* H4PdRa2 (space group P-3m1, no. 164): r²SCAN heat of formation -0.43 eV/atom
* CuInMg (space group F-43m, no. 216): r²SCAN density 5.62 g cm⁻³, energy relative to competing phases 39 meV atom⁻¹, E_coh per atom 2.76 eV/atom, total density of states (TDOS) at E_F 0.38 per eV per atom
* CdF4Pd (space group I4/mcm, no. 140): r²SCAN bulk modulus B_0 103 GPa
* AgBa2F2P (space group P6_3/mmc, no. 194): HSE calculated VBM–CBM gap 1.64 eV
* Li3NbO4 (lithium orthoniobate) (space group Cmcm, no. 63): r²SCAN bulk modulus (K) 61 GPa, shear modulus 21 GPa, modulus of elasticity 58 GPa
* BrCa2H3 (space group P-3m1, no. 164): HSE calculated min. direct gap 2.84 eV
* B2O3 (boron trioxide) (space group C2, no. 5): r²SCAN+rVV10 calculated VBM–CBM gap 7.10 eV; vs experiment: B2O3 (phase not stated): band gap = 9.0 eV
* InCl3 (indium(III) chloride) (space group C2/m, no. 12): r²SCAN+rVV10 heat of formation -1.46 eV/atom; vs experiment: formation enthalpy = -128.4 kcal/mol (298 K)
* Os3Sc6Y (space group P4/mmm, no. 123): r²SCAN heat of formation -0.37 eV/atom
* ClF6Li3 (space group Cmmm, no. 65): HSE calculated min. direct gap 3.96 eV, density 2.32 g cm⁻³, energy relative to competing phases 166 meV atom⁻¹
* K3AgCl4 (space group R3m): r²SCAN, of the electrons alone, at long wavelengths Δn 0.036, optical index n 1.593
* TaO2(ClO2) (space group P21): r²SCAN atomic volume 15.0 Å³/atom